Simulation summary

r2SCAN predicts that Al1 As6 In5 (P3m1, #156) (-1.5% strain applied along the [1-100] axis) has a mean transverse strain of 0.403 %.

r2SCAN gives Bi1 Ca2 O1 Sb1 Sr2 (I4mm, #107) (-1% strain applied along the [001] axis) a mean transverse strain of 0.187 %.

r2SCAN gives delafossite copper gallium oxide (R-3m, #166) (+0.8% strain applied along the [0001] axis) a mean transverse strain of -0.233 %.

HSE06 gives Al1 As2 Ga5 P4 (P3m1, #156) (-1% strain applied along the [11-20] axis) a mean transverse strain of 0.204 %.

r2SCAN predicts that chalcopyrite CdGeAs2 (I-42d) (+3% uniaxial strain along [110]) has a mean transverse strain of -0.909 %.

r2SCAN predicts that hexagonal lanthanum oxide (P-3m1, #164) (+1% strain applied along the [1-100] axis) has a mean transverse strain of -0.414 %.

r2SCAN predicts that Cd4 Mg1 S2 Se3 (R3m, #160) (-1.5% strain applied along the [0001] axis) has a mean transverse strain of 0.463 %.

r2SCAN predicts that 2H-YCuO2 (P63/mmc) (-1.6% uniaxial strain along [0001]) has a mean transverse strain of 0.590 %.

r²SCAN+D3(BJ) predicts that S5 Te3 Ti4 (P3m1, #156) (-1.2% strain applied along the [11-20] axis) has a mean transverse strain of 0.295 %.

r2SCAN gives digallium pentatelluride (I4/m, #87) (+1.2% strain applied along the [001] axis) a mean transverse strain of -0.264 %.

r2SCAN predicts that YSc5AlN7 (R3m) (-2% uniaxial strain along [1-100]) has a mean transverse strain of 0.447 %.

r²SCAN+rVV10 gives 2H-tungsten ditelluride (P63/mmc, #194) (+0.8% strain applied along the [0001] axis) a mean transverse strain of -0.052 %.